DFT results

Within r²SCAN, Pt2CoMn (P4/mmm, tetragonal) is found to have a nearest neighbours (Co–Pt) of 2.68 Å and a nearest neighbours (Mn–Pt) of 2.68 Å.